[transition-state theory on r2SCAN+rVV10] glassy GeSe2, one HF molecule, bottleneck geometry for a single cell: centre to nearest atom of the empty glass 2.47 Å, shortest guest–glass separation H···Se 2.36 Å (remark: not checked against measurements; a learned potential made the glass; what the saddle joins is unconfirmed; the top is approximate, as no saddle converged; uncertain by an order of magnitude or more; a real film may be far more permeable): cell-specific log10 permeability (mol/(m s Pa), dilute gas, T = 200 °C) = -14.3, cell-specific log10 permeability (mol/(m s Pa), dilute gas, T = 400 °C) = -14.3
[transition-state theory on r2SCAN+rVV10] glassy Si4O5N2, one Cl2 molecule, at one cell's bottleneck, in a ring of 7 Si, 3 N and 4 O atoms, centred 2.13 Å from the nearest atom of the undisturbed glass, closest contact Cl to O 2.57 Å (remark: not checked against measurements; a learned potential made the glass; for the intact gas, which may also react with the glass; uncertain by an order of magnitude or more; a real film may be far more permeable): cell-specific log10 permeability (mol/(m s Pa), dilute gas, T = 25 °C) = -89.6, cell-specific log10 permeability (mol/(m s Pa), dilute gas, T = 200 °C) = -62.7, cell-specific log10 permeability (mol/(m s Pa), dilute gas, T = 400 °C) = -49.0, cell-specific log10 permeability (mol/(m s Pa), dilute gas, T = 900 °C) = -35.0
[transition-state theory on PBE0-D3(BJ) on r2SCAN+rVV10 geometries] amorphous As2Se3, one He atom (remark: not checked against measurements; a learned potential made the glass; uncertain by an order of magnitude or more; a real film may be far more permeable; in some cells a lower path may be missing, or the top is approximate, as no saddle converged): 5-cell median of log₁₀ permeability at 25 °C in the dilute limit, with permeability in mol·m/(m²·s·Pa) = -20.7, 5-cell median of log₁₀ permeability at 200 °C in the dilute limit, with permeability in mol·m/(m²·s·Pa) = -17.9, 5-cell median of log₁₀ permeability at 400 °C in the dilute limit, with permeability in mol·m/(m²·s·Pa) = -16.5
[transition-state theory on r2SCAN+rVV10] glassy ZrSiO4, one H2O molecule, at one cell's bottleneck, in a ring of 4 Zr, 3 Si and 7 O atoms, centred 2.29 Å from the nearest atom of the undisturbed glass, closest contact H to O 1.90 Å (remark: not checked against measurements; a learned potential made the glass; for the intact gas, which may also react with the glass; uncertain by an order of magnitude or more; a real film may be far more permeable): cell-specific log10 permeability (mol/(m s Pa), dilute gas, T = 200 °C) = -14.0, cell-specific log10 permeability (mol/(m s Pa), dilute gas, T = 400 °C) = -14.4, cell-specific log10 permeability (mol/(m s Pa), dilute gas, T = 900 °C) = -14.7
[transition-state theory on r2SCAN+rVV10] glassy TiSi2O6, one CO molecule, at one cell's bottleneck, in a ring of 3 Ti, 3 Si and 6 O atoms, centred 2.06 Å from the nearest atom of the undisturbed glass, closest contact C to O 2.52 Å (remark: not checked against measurements; a learned potential made the glass; uncertain by an order of magnitude or more; a real film may be far more permeable): cell-specific log10 permeability (mol/(m s Pa), dilute gas, T = 25 °C) = -32.9, cell-specific log10 permeability (mol/(m s Pa), dilute gas, T = 200 °C) = -26.6, cell-specific log10 permeability (mol/(m s Pa), dilute gas, T = 400 °C) = -23.3, cell-specific log10 permeability (mol/(m s Pa), dilute gas, T = 900 °C) = -19.8
[transition-state theory on rev-vdW-DF2 on r2SCAN+rVV10 geometries] glassy LaAlO3, one Ar atom (remark: not checked against measurements; a learned potential made the glass; uncertain by an order of magnitude or more; a real film may be far more permeable; in some cells one of the path's saddles is unconfirmed, so the barrier may be too low): 5-cell median of log₁₀ permeability at 25 °C in the dilute limit, with permeability in mol·m/(m²·s·Pa) = -69.1, 5-cell median of log₁₀ permeability at 200 °C in the dilute limit, with permeability in mol·m/(m²·s·Pa) = -48.9, 5-cell median of log₁₀ permeability at 400 °C in the dilute limit, with permeability in mol·m/(m²·s·Pa) = -38.7
[transition-state theory on r2SCAN+rVV10] a-Si:H (10% H, H12Si108 cell), one Xe atom, at one cell's bottleneck, in a ring of 11 Si atoms, centred 2.19 Å from the nearest atom of the undisturbed glass, closest contact Xe to Si 2.90 Å (remark: not checked against measurements; a learned potential made the glass; bonds of the glass change; a lower path may be missing; uncertain by an order of magnitude or more; a real film may be far more permeable): cell-specific log10 permeability (mol/(m s Pa), dilute gas, T = 25 °C) = -119.9, cell-specific log10 permeability (mol/(m s Pa), dilute gas, T = 200 °C) = -81.0, cell-specific log10 permeability (mol/(m s Pa), dilute gas, T = 400 °C) = -61.3
[transition-state theory on r2SCAN+rVV10] glassy GeS2, one CO2 molecule, bottleneck geometry for a single cell: centre to nearest atom of the empty glass 1.87 Å, shortest guest–glass separation O···S 2.87 Å (remark: not checked against measurements; a learned potential made the glass; uncertain by an order of magnitude or more; a real film may be far more permeable): cell-specific log10 permeability (mol/(m s Pa), dilute gas, T = 200 °C) = -20.6, cell-specific log10 permeability (mol/(m s Pa), dilute gas, T = 400 °C) = -19.0